DFT results

* reaction intermediate of Rh(CH2CHCH2)3 + Zn(C2H5)2 → Rh(CH2CHCH2)2(C2H5) + Zn(CH2CHCH2)(C2H5) (ligand exchange, gas phase), singlet, with both the old and the new bonds, off the path: ωB97X-D3(BJ) Rh-C distance (bond that the reaction breaks) 2.12 Å, Rh-C Mayer bond order (bond that the reaction breaks) 1.51, Zn-C distance (bond that the reaction breaks) 2.32 Å, Zn-C Mayer bond order (bond that the reaction breaks) 0.28, Rh-C distance (bond that the reaction forms) 2.20 Å, Rh-C Mayer bond order (bond that the reaction forms) 0.65